Calculated properties

Task: estimate the BEEF-vdW result for the (1 1 0) face of orthorhombic zirconium aluminum nitride (Zr₃AlN) [Cmcm, orthorhombic] (6.4 Å film) (remark: doubtful: it includes the strain energy of another functional's geometry).
Answer: γ_surf 2.08 J m-2

Q: What does DFT-r2SCAN give for the V_Ge× defect in rhombohedral iron cobalt germanide (Fe₄CoGe₂) [R3̄m, rhombohedral] (28-atom cell)?
A: The electronic DOS in a window of about ±0.4 eV centered on the Fermi energy is 0.669 states/eV per atom, the spin polarization P close to the Fermi level is -44.14 % and the largest on-site spin moment is 2.884 μB.

Task: estimate the DFT-r2SCAN result for AgAlSe2 [P42/m].
Answer: E_f -0.67 eV per atom

Task: estimate the N12 result for triclinic Ba-Zn-Ga compound Ba₈ZnGa₂ [P1̄, triclinic].
Answer: electronic DOS in a window of about ±0.4 eV centered on the Fermi energy 1.098 states/eV per atom